DFT results

BiSb3SeTe5 in Cm, (010)-oriented surface, slab thickness = 8.5 Å / GGA-PBE / γ_surf: 0.22 J/m^2
GeSiO4 in P21/c, (001)-oriented surface, slab thickness = 4.7 Å / PBEsol+D3 / CBM depth below vacuum: 3.88 eV
Mg2Cd2SeTe3 in Pmmm, V_Se^0, 32-atom cell, chemical potentials of the pure elements / AM05 (remark: doubtful: it includes the strain energy of another functional's geometry) / formation enthalpy: 2.43 eV
NiCuAl in I4mm, (110)-oriented surface, slab thickness = 12.3 Å / GGA-PBE (remark: doubtful: it includes the strain energy of another functional's geometry) / γ_surf: 1.35 J/m^2